Computed values

| Crystal | Symmetry | Theory | Remark | E_form [eV/atom] |
|---|---|---|---|---|
| NbCrPt6 | P4/mmm, #123 | DFT (PBEsol) | - | -0.45 |
| Pd6AlSb | Amm2, #38 | HSE06 hybrid DFT | doubtful: it includes the strain energy of another functional's geometry | -0.69 |
| WTa2S2Se2Te2 | P3m1, #156 | r2SCAN meta-GGA | doubtful: it includes the strain energy of another functional's geometry | -0.63 |
| Sr4Mg5La | P4/mmm, #123 | r2SCAN meta-GGA | - | -0.06 |